bare TiN(100), reaction RuCpEt(CO)2 → Ru(C5H5)Et(CO)* + CO* (RuCpEt(CO)2 = dicarbonyl(cyclopentadienyl)(ethyl)ruthenium) at a full inhibitor layer of acetic acid (bound by AcOH → C2H3O2* + ½ H2; 5.6 per nm²), 1.78 nm² cell by r2SCAN+rVV10 (remark: an unconfirmed saddle) => q_Bader of the reacting Ti atom at the transition state 1.99 e, q_Bader of the reacting Ru atom at the transition state 0.75 e, q_Bader of the reacting C atom at the transition state 1.18 e
clean (001) surface of C54-TiSi2, reaction C4H9S* + H2O → BuSH + OH* at a full inhibitor layer of butanethiol (bound by BuSH → C4H9S* + H*; 5.1 per nm²), 1.57 nm² surface unit cell by r2SCAN+rVV10 (remark: the slab has a lower form) => q_Bader of the reacting Ti atom at the transition state 1.35 e, q_Bader of the reacting Si atom at the transition state 0.90 e, q_Bader of the reacting S atom at the transition state -0.56 e, q_Bader of the reacting O atom at the transition state -1.34 e, q_Bader of the reacting H atom at the transition state 0.51 e